Crystal; Symmetry; Case; Functional; Remark; Calculated bandgap energy [eV]; experiment
Ga2AlAs3; #119; under biaxial strain of +2% in the (001) plane, other dimensions fixed; HSE; -; 1.38; -
W2SnS3Se3; #8; under biaxial strain of +1.6% in the (001) plane, other dimensions fixed; r²SCAN+rVV10; -; 0.34; -
Mg3AgCu2; #164; -; HSE; -; 0.00; -
BaCuP; #194; -; HSE; doubtful; 0.26; -
rhombohedral BTO; -; -; BEEF-vdW; -; 2.64; BaTiO3 (tetragonal, P4mm): band gap = 3.2 eV
Pd3PtIn4; #6; -; HSE; -; 0.00; -
CSe; Pnma; at 0.5 GPa; DD-r²SCANH; -; 4.18; -
TiNbSe4; #10; (001) biaxial strain, ε = +1%; GFN1-xTB (tight binding); doubtful: it relaxed to a cell whose proportions differ from the given one's by over 8%; 0.00; -